Calculated properties

| formula | symmetry | case | functional | remark | result |
|---|---|---|---|---|---|
| Ta2HgBr6 | C2/m, no. 12 | - | r2SCAN+D3(BJ) | - | mean Hg-site bond distance (CN = 6) 3.509 angstrom |
| NiCO5 | P1, no. 1 | up-up-down-down spin configuration | rVV10 | - | net magnetization 0.00 Bohr magnetons per atom |
| CoCu3 | Pmmn, no. 59 | - | EAM (force field) | not the ground state; without LO-TO splitting | highest phonon wavenumber at q = 0 (without LO–TO splitting) 277 1/cm |
| Sr6AgIn | I4/mmm, no. 139 | +1.5% strain applied along the [110] axis | OFR2 | - | density of states N(E) averaged over approximately EF ± 0.2 eV 1.024 states/eV per atom |